DFT results

PBEsol+D3(BJ) predicts that a free-standing 2D crystal of SnS$_2$ (tin disulfide) (+4.5% biaxial strain in its plane) has an energy relative to the unstrained cell of 40.24 meV/atom and a mean in-plane stress, positive in tension of 3.376 N/m.